Crystal	Symmetry	Functional	Result
LaAu₃Ga₇	R3̄c, No. 167	r2SCAN meta-GGA	Ga 4s orbital occupancy per atom 1.2; centre of gravity of the occupied Ga 4s states with respect to the Fermi energy -6.20 eV; Ga 4p orbital occupancy per atom 2.1; centre of gravity of the occupied Ga 4p states with respect to the Fermi energy -3.69 eV
BaIn₆	Cmcm, No. 63	r2SCAN meta-GGA	Ba 5p orbital occupancy per atom 5.9; centre of gravity of the occupied Ba 5p states with respect to the Fermi energy -14.19 eV; In 5s orbital occupancy per atom 1.2; centre of gravity of the occupied In 5s states with respect to the Fermi energy -5.52 eV; In 5p orbital occupancy per atom 2.1; centre of gravity of the occupied In 5p states with respect to the Fermi energy -2.86 eV
BaGaF₅	C2/c, No. 15	r2SCAN meta-GGA	F 2p orbital occupancy per atom 5.7; mean energy of the filled fluorine 2p states measured from the valence band edge -1.29 eV
Sc₅Ru₄Ge	P4/mmm, No. 123	r2SCAN meta-GGA	Ge 4p orbital occupancy per atom 3.1; centre of gravity of the occupied Ge 4p states with respect to the Fermi energy -2.93 eV
La₃Ni₈Sn	R3m, No. 160	r2SCAN meta-GGA	Sn 5s orbital occupancy per atom 1.4; centre of gravity of the occupied Sn 5s states with respect to the Fermi energy -7.86 eV; Sn 5p orbital occupancy per atom 2.8; centre of gravity of the occupied Sn 5p states with respect to the Fermi energy -3.58 eV
Na2Ti6O13	C2/m	r2SCAN meta-GGA	Ti 3d orbital occupancy per atom 2.0; mean energy of the filled titanium 3d states measured from the valence band edge -2.83 eV; O 2p orbital occupancy per atom 4.9; mean energy of the filled oxygen 2p states measured from the valence band edge -2.01 eV
zinc dichromate (ZnCr₂O₇)	P2₁, No. 4	r2SCAN meta-GGA	Zn 3d orbital occupancy per atom 9.9; mean energy of the filled zinc 3d states measured from the valence band edge -4.15 eV; Cr 3d orbital occupancy per atom 3.9; mean energy of the filled chromium 3d states measured from the valence band edge -3.54 eV; O 2p orbital occupancy per atom 4.7; mean energy of the filled oxygen 2p states measured from the valence band edge -2.14 eV
Li₂AuIn	F4̄3m, No. 216	r2SCAN meta-GGA	Au 5d orbital occupancy per atom 9.7; centre of gravity of the occupied Au 5d states with respect to the Fermi energy -4.78 eV; In 5s orbital occupancy per atom 1.4; centre of gravity of the occupied In 5s states with respect to the Fermi energy -5.76 eV; In 5p orbital occupancy per atom 2.8; centre of gravity of the occupied In 5p states with respect to the Fermi energy -2.40 eV